Simulation summary

- Ba4AlBi4 (space group P42/nmc): r2SCAN+rVV10 density of states at the Fermi level with spin-orbit coupling 0.43 per eV per atom
- NiAlS2 (space group I212121): DFT-r2SCAN B/G 2.53, longitudinal sound velocity 6.31 km/s, shear wave velocity 3.21 km/s, average acoustic velocity 3.60 km/s, Debye characteristic temperature 410 K, minimum phonon thermal conductivity 1.0 W/(m K)
- CsRbBe2As2 (space group Cm): r2SCAN+rVV10 mean Bader atomic volume of cesium 36.7 Å3, mean Bader atomic volume of rubidium 29.8 Å3, mean Bader atomic volume of beryllium 3.2 Å3, mean Bader atomic volume of arsenic 45.7 Å3
- Sc2CuSb (space group Amm2): DFT-r2SCAN imaginary part of the interband dielectric function at 3 eV 11, imaginary part of the interband dielectric function at 5 eV 11
- W4Mo3Cr (space group P4/mmm): DFT-r2SCAN cell volume per atom 15 A^3/atom
- KNp2Cl8 (space group P-1): r2SCAN+U mean Bader atomic volume of potassium 22.1 Å3, mean Bader atomic volume of neptunium 18.9 Å3, mean Bader atomic volume of chlorine 28.3 Å3
- ordered LaCuSn0.5Ge0.5 (space group P-6m2): DFT-r2SCAN single-crystal elastic constant C11 151 GPa, single-crystal elastic constant C12 52.8 GPa, single-crystal elastic constant C13 50.7 GPa, single-crystal elastic constant C33 94.5 GPa, single-crystal elastic constant C44 44.7 GPa
- Rb5TlS4 (space group Pmmn): r2SCAN+rVV10 Bader partial charge averaged over Rb sites 0.79 e, Bader partial charge averaged over Tl sites 0.88 e, Bader partial charge averaged over S sites -1.21 e
- Zr3Co2Au (space group P4/mmm): DFT-r2SCAN cell volume per atom 18 A^3/atom
- UCo (space group I213): DFT-r2SCAN DOS(E_F) 0.84 per eV per atom
- Ca4In2N (space group I41/amd): DFT-r2SCAN mean Bader atomic volume of calcium 15.3 Å3, mean Bader atomic volume of indium 46.1 Å3, mean Bader atomic volume of nitrogen 20.5 Å3
- Zr5Rh4Pd (space group P4/mmm): DFT-r2SCAN Zr 4d PDOS per atom integrated over occupied states 2.9, mean energy of the filled zirconium 4d states measured from the Fermi level -2.93 eV, Rh 4d PDOS per atom integrated over occupied states 8.3, mean energy of the filled rhodium 4d states measured from the Fermi level -3.27 eV, Pd 4d PDOS per atom integrated over occupied states 9.2, mean energy of the filled palladium 4d states measured from the Fermi level -3.83 eV